Calculated properties

Bi2O3 in R-3c, rhombohedral
functional: GGA-PBEsol
unit cell dimension a: 6.303 Å
lattice parameter c: 13.89 Å
calculated density: 9.715 g/cc
mean nearest-neighbour distance: 2.277 Å
minimum interatomic distance: 2.277 Å
measured: Bi2O3 (α (bismite), P21/c): density = 9.371 g/cm³ (298 K, X-ray density)

Hg4TiGeSe8 in C2
functional: GGA-PBEsol
hole eff. mass (directional harmonic avg.): 0.894 m0
enthalpy of mixing ΔH_mix from the I-4 end members Hg2GeSe4 and Hg2TiSe4: -0.077 meV atom⁻¹

rock-salt InSe in Fm-3m, (110) surface, 6.3 Å film
functional: GGA-PBE
theoretical E_g: 0.00 eV
measured: bulk InSe (phase not stated): band gap = 1.2 eV

TiNbO4 in Cmmm, orthorhombic
functional: DFT-LDA
formation energy from the elements: -3.18 eV/atom

Al2PAs in Pmn21, neutral H interstitial, 32-atom cell, from the pure elements
functional: GGA-PBEsol
E_form: 1.88 eV

Pb2ZrTiO6 in Pm, neutral O vacancy (next to 1 Zr), 30-atom cell, from the pure elements
functional: GGA-PBE
remark: doubtful: it includes the strain energy of another functional's geometry
E_form: 4.85 eV

wurtzite AlP in P63mc, hexagonal
functional: GGA-PBEsol
volume per atom: 20.5 Å³ per atom

AgPb in Pm-3m, cubic
functional: GGA-PBE
near-Fermi-level density of states (DOS, window half-width ≈ 0.2 eV): 0.371 states/eV per atom
avg. Fermi velocity v_F: 10.78 10⁵ m/s